When Ge1 Ti1 V1 [P4/nmm] is calculated with HSE06 hybrid DFT (remark: without LO-TO splitting), the top zone-centre optical mode is 340 cm^-1.
When As1 In7 N2 P4 [R3m] is calculated with MACE-MPA-0 (machine-learned potential) (remark: without LO-TO splitting), the top zone-centre optical mode is 507 cm^-1.